Calculated properties

According to r²SCAN+rVV10, the reaction GaCH3(g) → GaCH3* (adsorption of a growth species) on GaP(110) (clean surface) (cell area 1.25 nm²) (remark: charges from the smooth valence density) has a Bader charge of the adsorbed Ga atom of 0.69 e and a Bader charge of the adsorbed C atom of -0.37 e.